Simulation summary

crystal & symmetry & system & method & remark & result & lab value \\
\hline
Li$_{2}$Fe$_{2}$CS & P4mm & nitrogen atom occupying a carbon lattice site, 1/4 substitution & LAK & doubtful: it includes the strain energy of another functional's geometry & substitutional energy -0.59 eV & - \\
pyrite-type NiS$_{2}$ (001) surface & Pa-3 & 8.3 Å slab & PBEsol & - & D(E) averaged from about 0.2 eV below to about 0.2 eV above E$_{F}$ 0.636 states/eV per atom & - \\
ZrSi$_{2}$N$_{4}$ & P2$_{1}$/m & - & PET-OMat-S (machine-learned potential) & - & V/N 12.6 A^3/atom & - \\
WMo$_{2}$S$_{4}$Se$_{2}$ & P3m1 & bromine atom occupying a selenium lattice site (next to 3 Mo), 1/8 substitution & rev-vdW-DF2 & - & substitutional energy 1.00 eV & - \\
wolframite InTaO4 & P2/c & (001) surface, 5.2 Å film & PBE & - & IP 6.93 eV & - \\
B1 KCl (001) surface & - & 12.4 Å slab & SevenNet-l3i5 (machine-learned potential) & - & specific surface energy 0.11 J m-2 & surface energy 0.11 J/m² (single crystal, (001) face, 298 K, in air, cleavage) \\
ordered AlP$_{0.5}$As$_{0.5}$ & R3m & magnesium atom occupying an aluminum lattice site (next to 1 As and 3 P), 1/14 substitution & MACE-MPA-0 (machine-learned potential) & - & substitutional energy 0.47 eV & - \\
Al3InN4 & P-43m & - & PBEsol & - & a-axis lattice constant 4.529 Å & - \\
LaBN$_{2}$ & P-1 & carbon atom occupying a nitrogen lattice site (site 5 of 6), 1/12 substitution & PBEsol & - & cell spin magnetic moment 1 μ_B; highest spin magnetic moment among all atomic sites 0.245 μ_B & - \\
Sn$_{3}$PbSe$_{2}$S$_{2}$ & P4/mmm & - & r2SCAN & - & D$_{calc}$ 6.155 g/cm3; nearest-neighbor distance averaged over all atoms 2.977 Å; a-axis lattice constant 5.965 Å; c 5.955 Å; mean bond length at the Se site for 6-fold coordination 2.981 Å; mean bond length at the S site for 6-fold coordination 2.981 Å & - \\
SnGeO4 & Cmmm & (010) surface, 10.0 Å film & PW91 & - & calculated energy gap 0.75 eV & - \\
Ag (111) surface & Fm-3m & 4.8 Å slab & PBEsol & doubtful: it includes the strain energy of another functional's geometry & specific surface energy 0.99 J m-2 & Ag (Fm-3m): mean surface energy 1.14 J/m² \\
WMoN & I-4m2 & - & PBEsol & - & calculated energy gap 0.00 eV & - \\
TiSnS$_{4}$ & Imma & indium atom occupying a tin lattice site, 1/6 substitution & r2SCAN & - & substitutional energy 0.20 eV & - \\
HfN & I4/mmm & neutral oxygen interstitial, biaxial ε$_{∥}$ = +0.75% on (001), 32 atoms/cell & PBE & - & D(E) averaged from about 0.4 eV below to about 0.4 eV above E$_{F}$ 0.309 states/eV per atom & - \\
TiNbN$_{2}$ (001) surface & I4$_{1}$/amd & 8.6 Å slab & PBEsol & - & D(E) averaged from about 0.2 eV below to about 0.2 eV above E$_{F}$ 0.464 states/eV per atom & - \\